Computed values

compound & space group & method & remark & ΔH$_f$ [eV atom⁻¹] & lab value \\
\hline
tetragonal Ir$_2$CoAl$_3$ & P4/mmm & HSE06 hybrid DFT & doubtful: it includes the strain energy of another functional's geometry & -1.0 & - \\
tetragonal CuGaSeS & P$\bar{4}$ & DFT (PBEsol) & - & -0.5 & - \\
Mg3Cu2Zn2P4 & P-3m1 & DFT (PBEsol) & - & -0.4 & - \\
tetragonal AuAlTe$_2$ & I$\bar{4}$2d & DFT-LDA & - & -0.1 & - \\
triclinic C$_{10}$HgMn$_2$O$_{10}$ & P$\bar{1}$ & r2SCAN+rVV10 & - & -0.8 & - \\
rhombohedral In$_3$GaAl$_3$As$_7$ & R3m & DFT (PBEsol) & - & -0.3 & - \\
cubic BaTiPb$_2$O$_6$ & F$\bar{4}$3m & r2SCAN meta-GGA & - & -2.2 & - \\
tetragonal CaScIn$_6$ & P4/mmm & DFT (PBEsol) & - & -0.4 & - \\
trigonal Co$_6$NiTa$_2$Si$_2$ & P3m1 & vdW-DF-C09 & doubtful: it includes the strain energy of another functional's geometry & -0.3 & - \\
cubic TiNbF$_6$ & Fm$\bar{3}$m & r2SCAN meta-GGA & doubtful: a missing or small moment may come from starting with too little spin, or none & -3.2 & - \\
BaYAg4 & F-43m & r2SCAN-L & - & -0.1 & - \\
Rh3Zn & Imm2 & r2SCAN meta-GGA & doubtful: it includes the strain energy of another functional's geometry & -0.2 & - \\
Heusler Mn$_2$VAl & - & vdW-DF-cx & doubtful: it includes the strain energy of another functional's geometry & -0.3 & - \\
Sn3Pb3S2Te4 & Pm & r2SCAN meta-GGA & doubtful: it includes the strain energy of another functional's geometry & -0.4 & - \\
FeMnNi3 & Imm2 & DFT (PBEsol) & - & 0.0 & - \\
cubic Cu$_6$GeWSe$_8$ & F$\bar{4}$3m & BEEF-vdW & doubtful: it includes the strain energy of another functional's geometry & -0.3 & - \\
trigonal Ru$_7$PtNi$_2$ & P3m1 & optB86b-vdW & doubtful: it includes the strain energy of another functional's geometry & 0.1 & - \\
hexagonal Ta$_2$V$_3$N$_5$ & P$\bar{6}$m2 & DFT-LDA & doubtful: it includes the strain energy of another functional's geometry & -1.5 & - \\
ZnNi3S4 & P-43m & MACE-MPA-0 (machine-learned potential) & - & -0.2 & - \\
monoclinic Rb$_2$K$_2$AuBr$_2$Cl & P2/m & PET-OMAD-S (machine-learned potential) & - & -1.4 & - \\
trigonal diiron nitride & P$\bar{3}$1m & SCAN & doubtful: it includes the strain energy of another functional's geometry & 0.0 & Fe2N (phase not stated): formation enthalpy = -3.8 kJ/mol (298 K) \\
rhombohedral ordered In$_{0.5}$Ga$_{0.5}$As$_{0.25}$Sb$_{0.75}$ & R$\bar{3}$m & r2SCAN meta-GGA & - & 0.0 & - \\
tetragonal CaPbTe$_2$ & P4/mmm & RPA@r2SCAN & - & -1.2 & - \\
tetragonal HgPb$_3$S$_2$SeTe & I4mm & DFT (PBEsol) & - & -0.4 & - \\